formula	space group	theory	result
BHfNNb	R3m	DFT-PBEsol	C13 167.0 GPa; C33 422.3 GPa; C44 186.1 GPa; intraband plasma frequency ω_p (isotropic average) 5.273 eV; in-plane Drude plasma frequency 5.210 eV; ħω_p,c 5.396 eV
Mo3S7SeSn	P3m1	DFT (LDA)	average DOS within approximately ±0.4 eV of the Fermi level 0.098 states/eV per atom